{"formula": "tetragonal Sr3SnRuO7", "sg": "I4mm", "xc": "DFT (r2SCAN)", "DOS(E_F) (with SOC) [per eV per atom]": 0.18}
{"formula": "rhombohedral Sc2Zn16In", "sg": "R3m", "xc": "DFT (r2SCAN)", "Drude plasma energy ħΩ_p [eV]": 4.24, "√⟨v_F²⟩ [×10⁵ m/s]": 7.11, "resistivity–mean free path product (ρλ) [×10⁻¹⁶ Ω m²]": 20.6, "smallest principal plasma frequency [eV]": 4.11, "ω_p,max [eV]": 4.47, "figure of merit ρλ along the optimal transport axis [×10⁻¹⁶ Ω m²]": 19.2}
{"formula": "orthorhombic CuCrHfSe4", "sg": "Imma", "xc": "DFT (r2SCAN)", "electron effective mass m* [m_e]": 0.29}
{"formula": "monoclinic RbVOF4", "sg": "P21/c", "xc": "DFT (r2SCAN)", "number of electrons in occupied 4p states per Rb atom": 6.0, "DOS-weighted average of E − E_VBM over occupied Rb 4p states [eV]": -6.54, "number of electrons in occupied 3d states per V atom": 2.7, "DOS-weighted average of E − E_VBM over occupied V 3d states [eV]": -2.75, "number of electrons in occupied 2p states per O atom": 4.5, "DOS-weighted average of E − E_VBM over occupied O 2p states [eV]": -1.05}
{"formula": "La2Pt4In3Sn", "sg": "P-4m2", "xc": "DFT (r2SCAN)", "formation enthalpy [eV per atom]": -0.90}
{"formula": "rhombohedral Ca2Ir3O8", "sg": "R-3m", "xc": "DFT (r2SCAN)", "average Bader volume per Ca atom [Å³]": 12.5, "average Bader volume per Ir atom [Å³]": 13.6, "average Bader volume per O atom [Å³]": 13.0}
{"formula": "hexagonal Ru4Ir3", "sg": "P63/m", "xc": "DFT (r2SCAN)", "average Bader volume per Ru atom [Å³]": 13.1, "average Bader volume per Ir atom [Å³]": 14.8}
{"formula": "tetragonal IrTaO4", "sg": "I41md", "xc": "DFT (r2SCAN)", "average Bader volume per Ir atom [Å³]": 13.1, "average Bader volume per Ta atom [Å³]": 9.1, "average Bader volume per O atom [Å³]": 11.5}
{"formula": "hexagonal Tm5NiPb3", "sg": "P63/mcm", "xc": "DFT (r2SCAN)", "atomic volume [Å³ per atom]": 25.5}
{"formula": "Sr3Ag2Au3", "sg": "Cmcm", "xc": "DFT (r2SCAN)", "minimum Ag–Au interatomic distance [Å]": 2.77, "minimum Sr–Ag interatomic distance [Å]": 3.27, "minimum Sr–Au interatomic distance [Å]": 3.27}
{"formula": "rhombohedral Y4Pd2Cu", "sg": "R-3m", "xc": "DFT (r2SCAN)", "remark": "metallic, and in good metals electrons carry most of the heat", "B/G": 2.97, "v_l [km s⁻¹]": 4.10, "sound velocity v_T (shear mode) [km s⁻¹]": 1.98, "average acoustic velocity [km s⁻¹]": 2.22, "Debye temperature [K]": 230, "κ_min [W m⁻¹ K⁻¹]": 0.54}
{"formula": "rhombohedral C18H24FeN14O6", "sg": "R-3", "xc": "r2SCAN+rVV10", "number of electrons in occupied 3d states per Fe atom": 6.6, "DOS-weighted average of E − E_VBM over occupied Fe 3d states [eV]": -0.58, "number of electrons in occupied 2p states per C atom": 2.7, "DOS-weighted average of E − E_VBM over occupied C 2p states [eV]": -6.46, "number of electrons in occupied 2p states per O atom": 4.4, "DOS-weighted average of E − E_VBM over occupied O 2p states [eV]": -5.12}
{"formula": "orthorhombic MgCuGa2", "sg": "Cmcm", "xc": "DFT (r2SCAN)", "interband ε_2 at 3 eV": 21, "interband ε_2 at 5 eV": 4.5}
{"formula": "monoclinic NaLaCoWO6", "sg": "P21", "xc": "r2SCAN+U shifted to the HSE06 gap", "index of refraction at 589 nm almost perpendicular to the ab-plane": 2.18, "refractive index along the b axis at 589 nm": 2.24, "n(589 nm) at 9° from the a axis": 2.24}
{"formula": "orthorhombic BaRh2In2", "sg": "Fddd", "xc": "DFT (r2SCAN)", "absorption cross section per particle volume (C_abs/V) for a small sphere immersed in water, 400 to 700 nm [μm²/μm³]": 21, "absorption cross section per particle volume (C_abs/V) for a small sphere immersed in water, 700 to 1350 nm [μm²/μm³]": 5.0}
{"formula": "MgIrB4", "sg": "Pbam", "xc": "DFT (r2SCAN)", "reflectance at 450 nm [%]": 35, "reflectance at 550 nm [%]": 39, "reflectance at 633 nm [%]": 38, "reflectance at 650 nm [%]": 37}
{"formula": "orthorhombic Tl2AgCaCl5", "sg": "Cmc21", "xc": "r2SCAN+rVV10", "minimum Ag–Cl interatomic distance [Å]": 2.50, "minimum Ca–Cl interatomic distance [Å]": 2.73, "minimum Tl–Cl interatomic distance [Å]": 3.08}
{"formula": "orthorhombic YAu", "sg": "Cmcm", "xc": "DFT (r2SCAN)", "C11 [GPa]": 110, "C12 [GPa]": 66.4, "C13 [GPa]": 69.5, "C22 [GPa]": 140, "C23 [GPa]": 83.1, "C33 [GPa]": 128}
{"formula": "hexagonal Y3NiPt2Pb3", "sg": "P-62m", "xc": "DFT (r2SCAN)", "formation enthalpy [eV per atom]": -0.85}
{"formula": "rhombohedral BaZnAl2", "sg": "R-3m", "xc": "DFT (r2SCAN)", "reflectance at 450 nm [%]": 49, "reflectance at 550 nm [%]": 55, "reflectance at 633 nm [%]": 50, "reflectance at 650 nm [%]": 48}
{"formula": "orthorhombic Sr3Al2As4", "sg": "Pnnm", "xc": "r2SCAN+rVV10", "average Bader volume per Sr atom [Å³]": 20.0, "average Bader volume per Al atom [Å³]": 8.4, "average Bader volume per As atom [Å³]": 41.3}
{"formula": "Y2Pt4Ge3Si", "sg": "P-4m2", "xc": "DFT (r2SCAN)", "bare conduction-electron plasma energy E_p [eV]": 4.88, "smallest principal value of unscreened ħω_p [eV]": 3.74, "lowest volume plasmon energy E_p [eV]": 17.86, "plasmonic quality factor −ε_1/ε_2 at 633 nm": 0.08, "solar absorptivity of the opaque material [%]": 44, "luminous transmittance T_lum for a 10 nm thin film [%]": 37}
{"formula": "Rh4Pt5Zn", "sg": "P4/mmm", "xc": "DFT (r2SCAN)", "theoretical E_gap [eV]": 0.00}
{"formula": "orthorhombic MgAg2", "sg": "Cmcm", "xc": "DFT (r2SCAN)", "real part of the dielectric function at 633 nm": -20, "absorptive part ε_2 of the complex permittivity for 633 nm light": 5.0}
{"formula": "Mg2Pd4CuSb", "sg": "R-3m", "xc": "DFT (r2SCAN)", "CIE 1976 lightness": 78, "a* (CIELAB colour)": 1, "CIELAB b*": 12, "CIELAB chroma": 12}
{"formula": "ScNi3B2", "sg": "Imma", "xc": "DFT (r2SCAN)", "atomic volume [Å³ per atom]": 10.2}
{"formula": "cubic Pu3SnC", "sg": "Pm-3m", "xc": "DFT (r2SCAN)", "average partial charge on plutonium by Bader partitioning [e]": 1.15, "average partial charge on tin by Bader partitioning [e]": -1.64, "average partial charge on carbon by Bader partitioning [e]": -1.82}
{"formula": "Na3P3O6N3H3·H2O", "sg": "C2", "xc": "DFT (r2SCAN)", "number of electrons in occupied 3p states per P atom": 1.3, "DOS-weighted average of E − E_VBM over occupied P 3p states [eV]": -5.52, "number of electrons in occupied 2p states per O atom": 5.1, "DOS-weighted average of E − E_VBM over occupied O 2p states [eV]": -2.58, "number of electrons in occupied 2p states per N atom": 4.5, "DOS-weighted average of E − E_VBM over occupied N 2p states [eV]": -4.16}
{"formula": "Sr2LaF7", "sg": "P3m1", "xc": "DFT (r2SCAN)", "average Bader volume per Sr atom [Å³]": 16.4, "average Bader volume per La atom [Å³]": 16.8, "average Bader volume per F atom [Å³]": 14.0}
{"formula": "monoclinic FeH2P2O7", "sg": "C2/c", "xc": "r2SCAN+U", "net magnetization [μB per atom]": 0.00}
{"formula": "monoclinic Rb2Ge3Br8", "sg": "C2/m", "xc": "r2SCAN+rVV10 shifted to the HSE06 gap", "lowest photon energy with direct absorption coefficient α_dir ≥ 1 μm⁻¹ [eV]": 3.80, "theoretical offset of the absorption onset above the band gap [eV]": 0.38, "lowest photon energy with direct absorption coefficient α_dir ≥ 10 μm⁻¹ [eV]": 3.94, "α_direct at λ = 589 nm [per μm]": 0.00, "theoretical maximum power conversion efficiency of a 0.5 μm thick solar cell from direct absorption [%]": 0.5}
{"formula": "tetragonal Sc2RhPt9", "sg": "P4/mmm", "xc": "DFT (r2SCAN)", "electric field gradient (EFG) V_zz at scandium nuclei [×10²¹ V/m²]": -0.30, "(V_xx − V_yy)/V_zz at the Sc site": 0.00, "Sc quadrupolar coupling constant C_Q (absolute value) [MHz]": 1.61, "position of the highest-frequency peak in the scandium NQR spectrum [MHz]": 0.346, "electric field gradient (EFG) V_zz at rhodium nuclei [×10²¹ V/m²]": 1.43, "(V_xx − V_yy)/V_zz at the Rh site": 0.00}